Calculated properties

DFT-PBEsol gives C11b MoSi2 with S substituted on Si sites at the (114)[1-10] symmetric tilt grain boundary (one solute atom per 0.81 nm²) (remark: not checked against measurements) a segregation energy at the most stable site, relative to a substitutional site in bulk MoSi2 (negative = favorable segregation) of -1.17 eV.

DFT-r2SCAN gives Si substituting for Mo at the coincidence interface of tetragonal MoSi2(110) with β-Si3N4(0001) (substituting on the most compressed Mo site, one antisite atom per 0.53 nm², matched at 3:1 surface cells, rotated by 29.9°, Si3N4 strained by 3.1% and 2.8%) (remark: not checked against measurements; an idealized interface, with no sites tried inside the Si3N4; the two sides sheared, so it depends on the coverage) an E_seg vs. substitutional solute in bulk MoSi2 (E_seg < 0: segregation favored) of -4.84 eV.